Calculated properties

[r2SCAN] InCl (indium(I) chloride) (#63), (001) face, 6.8 Å thick: surface energy = 0.16 J/m²
[PBEsol] CaBaS2(11-20) surface (#166), 4.2 Å thick: surface energy = 0.61 J/m²
[LDA] In4Ga4S3Se5 (#6), neutral Se-on-S antisite defect (next to 1 Ga and 2 In), supercell size: 32 atoms: calculated widest gap near the Fermi level = 0.441 eV, calculated gap between filled and empty levels = 0.441 eV
[r2SCAN] Co2Si-type dinickel germanide(010) surface, 7.6 Å thick: density of states within about 0.2 eV of the Fermi level = 0.608 states/eV per atom
[AM05] Si (silicon), (001) face, 6.8 Å slab, dangling bonds saturated with H: electron affinity = 3.59 eV
[PBE+D3(BJ)] W2Se3Te (P21/m): formation energy = -0.43 eV per atom
[PET-OMat-S (machine-learned potential)] GaGeTe (gallium germanium telluride), neutral Ge monovacancy in a sheet, pure-element reservoirs, 24-atom supercell: formation energy = 2.11 eV
[PBEsol] manganese aluminum boride MAB phase(100) surface, 5.7 Å thick: magnetic moment = 0.52 μB per atom
[PBE+D3(BJ)] In2AlAs3(11-20) surface (#156), 6.4 Å thick (remark: doubtful: it includes the strain energy of another functional's geometry): surface energy = 0.73 J/m²
[r2SCAN] hexagonal Gd2O3 (P-3m1), (0001) surface, 17.3 Å film (remark: doubtful: it includes the strain energy of another functional's geometry): surface energy = 0.81 J/m²
[PET-OMat-S (machine-learned potential)] PdNiGeSi (Pmc21): lowest optical phonon at the zone centre (negative if imaginary) = 112.0 cm⁻¹
[r2SCAN] IrAl, (110)-oriented film, around 11 angstroms thick, outermost aluminum swapped out for tungsten: work function = 4.96 eV
[MS2] hcp elemental silver(0001) surface, 9.5 Å thick (remark: doubtful: the k-mesh, or the interpolation on it, may be too coarse): work function = 4.51 eV; vs measured: Ag (phase not stated): work function = 4.26 eV (relatively uncertain value, photoemission)
[LDA] TiGeSi2N4O2 (P1) (remark: doubtful): electron effective mass = 1.38 electron masses
[PBE] CdHgBe3Se5 (#44), neutral Se monovacancy (site 5 of 5), supercell size: 50 atoms: calculated widest gap near the Fermi level = 1.251 eV, calculated gap between filled and empty levels = 1.251 eV
[PBE] monoclinic strontium dicarbide, neutral C monovacancy, supercell size: 24 atoms (remark: doubtful): calculated widest gap near the Fermi level = 0.583 eV